Simulation summary

* reaction Si3H8* → SiH3SiH2SiH2* + H* on Ru/Si-terminated CsCl-type RuSi(110) with 2.1 trimethylenemethane (tmm) per nm² preadsorbed, 0.97 nm² cell, tmm: trimethylenemethane: rev-vdW-DF2 Si-H distance in the transition state (breaking bond) 2.12 Å, magnitude of the transition state's imaginary frequency (rigid slab) 182 cm-1, net Bader charge on the adsorbate in the transition state 0.15 e, zero-point correction to the forward barrier -0.04 eV
* α-quartz SiO2 (space group P3221), S on O's site next to a vacancy of O, charge +1, spin 1/2, about C1 symmetry: HSE (remark: this charge is never the stable one) net spin on all the O atoms 0.20 electrons, net spin on all the S atoms 0.10 electrons, net spin on all the Si atoms 0.69 electrons
* Mg3CdTe4 (space group P-43m), Cu on Cd's site, an ordered alloy, in the growth that favours it most, with chemical potentials relative to the elements of -0.07 eV for Cu and -0.94 eV for Cd: r2SCAN+rVV10 with HSE06 band edges (remark: not checked against measurements) formation energy with Fermi level at valence band top (charge +1) 0.78 eV, formation energy with Fermi level at valence band top (charge 0) 1.04 eV, formation energy with Fermi level at valence band top (charge -1) 1.93 eV, formation energy with Fermi level in mid gap 0.55 eV
* gas-phase dissociation Cr(CO)4(CNMe)⁺ → Cr(CO)3(CNMe)⁺ + CO, CNMe: methyl isocyanide: ωB97M-V//ωB97X-D3(BJ) (remark: not checked against measurements; far from the other functionals; the double hybrid and the other functionals disagree; a ground state's spin is unsure) dissociation energy at 0 K 0.48 eV